Computed values

With r2SCAN+rVV10, we obtain for Bi2 Pd1 Sn3 Sr3 (P-62m, #189) an intensity reflection coefficient at 450 nm of 55 %, an intensity reflection coefficient at 550 nm of 47 %, an intensity reflection coefficient at 633 nm of 43 % and an intensity reflection coefficient at 650 nm of 43 %.

Calculations on Al1 Au1 Nb6 (Pm-3, #200) with r2SCAN meta-GGA yield a volume of 17.6 Å3/atom.

Calculations on Mo1 Pd2 Ti3 (Cmmm, #65) with r2SCAN meta-GGA yield a stiffness coefficient c44 of 60.5 GPa, a stiffness coefficient c55 of 58.5 GPa and a stiffness coefficient c66 of 70.9 GPa.

Calculations on Ni4 Pa3 Si4 (Immm, #71) with r2SCAN meta-GGA yield a Re(ε) at 633 nm of 2.6 and an ε_2 at 633 nm of 24.